First-principles data

| crystal | case | functional | remark | ionisation energy (mean of both faces) [eV] | depth of the conduction band minimum below the vacuum level, averaged over both faces [eV] | calculated bandgap (counting any surface states) [eV] |
|---|---|---|---|---|---|---|
| substrate-free Hf0.5Zr0.5O2 film 4 cation layers thick, cut parallel to the (110) plane of the tetragonal P42/nmc crystal | indexed on a 3.6 × 3.6 × 5.2 Å cell, Hf and Zr in alternate planes, with 2 H2O taken up on each face per 26 Å² cell | r2SCAN+rVV10 | not checked against measurements; sensitive to the arrangement of H; the k-mesh can miss a band edge | 5.90 | 1.01 | 4.89 |
| a free-standing (100) film of 8 cation layers cut from antipolar orthorhombic (Pbca) ZrO2 | indexed on a 10.1 × 5.3 × 5.1 Å cell, bare | one-shot HSE06 on r2SCAN+rVV10 orbitals and geometries | not checked against measurements; the k-mesh can miss a band edge | 8.13 | 2.87 | 5.26 |
| cubic-derived (Fm-3m) HfO2 (110) film with 8 layers of metal ions and vacuum on both sides | bare | one-shot HSE06 on r2SCAN+rVV10 orbitals and geometries | not checked against measurements; the film left that phase as it relaxed, and what it became depends on the search; the k-mesh can miss a band edge | 6.32 | 1.19 | 5.13 |